First-principles data

Q: What does PBEsol ΔSCF on r2SCAN+rVV10 geometries give for a surface Ga atom (bonded to 5 O; 4.4 Å below the adsorbate-free surface's top heavy atom) beside the adsorbed product of the step O-AlMeCl* + H2O → O-AlCl(OH)* + CH4 (earlier: AlMe2Cl monomer binds at O-H and loses Me as CH4) on amorphous InGaZnO4 with 6.9 OH per nm² (coverage 0.86 per nm²) (remark: its lab check passed, but had no case like this; one small patch, and a learned potential made the glass; the surface is metastable, as it has a lower form; its calibration, in a metal, may not carry over; the product may have lower forms)?
A: The EB(Ga 2p3/2) (adsorbate-free surface E_vac = 0, calibrated to one experimental line) is 1121.75 eV.